DFT results

crystal  symmetry  system  theory  TM transmittance of the wire-grid polarizer at 365 nm [%]
Zn2Sn2Sb3As  C2  gap: HSE06, wavelength: 365, period: 100, width: 30, height: 250  Meep, on r²SCAN with the gap of HSE06  44